First-principles data

Compound  Space group  Functional  mh* (Fröhlich model) [m_0]  Fröhlich effective mass for electrons [m_0]
HgCd3Te4  P-43m  r²SCAN  0.49  0.062
chalcopyrite Ga0.5Al0.5As  -  r²SCAN  0.49  0.24
kesterite Ag2ZnSiSe4  -  r²SCAN  0.77  0.14
ordered CdTe0.75S0.25  Pmm2, no. 25  r²SCAN  0.51  0.10